Calculated properties

formula, system, theory, remark, Arrhenius activation energy for desorption of the gaseous product at 250 °C [eV], log10 of the rate coefficient for desorption of the gaseous product in s⁻¹ at 250 °C
"amorphous HfO2 with 6.7 OH per nm², carrying the product of O-H* + MoOF4 → O-MoOF3* + HF", "reaction MoOF3* + H2 → MoHOF2* + HF, 1.19 nm² cell, gas at 10 Pa", transition-state theory on ωB97M-V//r²SCAN+rVV10, not checked against measurements; one patch of a glass that a learned potential made; the precursor's own reaction is doubtful; with estimated vibrations, 0.35, 12.9